First-principles data

Within PBEsol0, a $\mathrm{N_{S}}$ center in ordered Li$_2$S$_{0.5}$Se$_{0.5}$ (R$\bar{3}$m, no. 166) (1 in every 4 substituted) is found to have a calculated maximum bandgap in the neighbourhood of the Fermi energy of 1.979 eV, a calculated highest occupied to lowest unoccupied eigenvalue gap of 1.587 eV, a net spin magnetisation per cell of 1 μ_B and a maximum spin magnetic moment on a single atom of 0.552 μ_B.